Simulation summary

Boltzmann equation in r2SCAN+U run on monoclinic AuCuO2 (P2_1/c), temperature: 300 finished: average lattice thermal conductivity at 300 K from the Boltzmann transport equation with r2SCAN+U = 11.55 W/m-K, lowest directional κ_L at 300 K (r2SCAN+U, phonon BTE) = 9.34 W/m-K, κ_lat anisotropy ratio (max/min) at 300 K from BTE calculations using r2SCAN with a Hubbard U correction = 1.60, mean fractional linewidth ⟨Γ/ω⟩ at T = 300 K from the r2SCAN+U phonon Boltzmann equation = 0.97 %, relative contribution of phonon coherences to the lattice thermal conductivity at 300 K (BTE, r2SCAN+U) = 1.33 %
r2SCAN+D4 run on rhombohedral CHf2 (R-3m) finished: bulk modulus B = 143 GPa